DFT results

Within r2SCAN+rVV10, amorphous C56H44 at 1.779 g/cm³ (remark: a learned potential made the glass) is found to have a harmonic phonon specific heat at 500 K of 1.73 J g⁻¹ K⁻¹ and a harmonic phonon specific heat at 600 K of 1.99 J g⁻¹ K⁻¹. Within r2SCAN+rVV10, amorphous zirconium bismuth tungsten oxide (Zr0.5Bi0.25W0.25O2.125) (remark: a learned potential made the glass; this method failed its lab check; its conductivities tend to be low) is found to have a harmonic Allen-Feldman heat conductivity at 300 K of 0.651 W/(m K) and an α(300 K) of 0.303 mm²/s.